Simulation summary

With PBEsol on r2SCAN+rVV10 geometries, we obtain for (001)-oriented polar orthorhombic ZrO$_{2}$ (space group Pca2_1) between short-circuited (110)-oriented molybdenum electrodes (8 cation planes thick, bcc Mo strained to fit the film, abrupt single-domain model, polarization counted from cubic fluorite, with 1/2 O removed and 1/2 F added for each outermost cation at its top interface) (remark: not checked against measurements) an up-minus-down polarization difference in n-type SBH, averaged over both electrodes of 0.11 eV and an areal energy difference ΔE/A (polarised up minus polarised down) of -0.15 J/m^2.